First-principles data

r²SCAN+rVV10 and r²SCAN gives MgS<sub>2</sub>O<sub>6</sub>F<sub>2</sub> (#147) an electron Frohlich coupling of 2.22, an electron polaron binding of 165 meV, an electron polaron mass of 0.92 m_e and a mean longitudinal polar phonon of 72 meV.
DFT (r2SCAN) predicts that Pb<sub>2</sub>ZrTiO<sub>6</sub> (#99) has a rms displacement at 298 K (O, c) of 0.099 Å and a rms displacement at 298 K (O, perpendicular to c) of 0.103 Å.
r²SCAN+U predicts that calcite-type VBO<sub>3</sub> (at 600 kelvin) has a median free path (heat carriers) of 17 nm, a median speed (heat carriers) of 4.5 km/s and a median lifetime (heat carriers) of 3.8 ps.
r²SCAN+SOC gives ThCu<sub>2</sub>Si<sub>2</sub> (#139) (remark: The undoped crystal's own electrons and holes change the coefficient by 10 μV/K or more up to 10²¹ per cm³ at 300 K, up to 10²¹ at 600 K and up to 10²¹ at 900 K, and the second set's often at heavier doping and lower temperature too. Those values, of which some even have their sign reversed, hang on the overlap, and on giving electrons and holes the same relaxation time. r2SCAN can close a real gap) a undoped Seebeck coefficient (a, 300 K) of 1 μV/K, a undoped Seebeck coefficient (a, 600 K) of 1 μV/K, a undoped Seebeck coefficient (a, 900 K) of -1 μV/K, a undoped Seebeck coefficient (c, 300 K) of 10 μV/K, a undoped Seebeck coefficient (c, 600 K) of 5 μV/K and a undoped Seebeck coefficient (c, 900 K) of -8 μV/K.